Computed values

Q: What does PBE0 give for Cd12Ge17B8O58 (P-4)?
A: The calculated least direct gap is 4.78 eV.

Task: estimate the G₀W₀@r2SCAN, plus r2SCAN's shift by spin-orbit coupling result for PdSe (P4₂/mbc) (on the r2SCAN structure).
Answer: calculated least direct gap 0.79 eV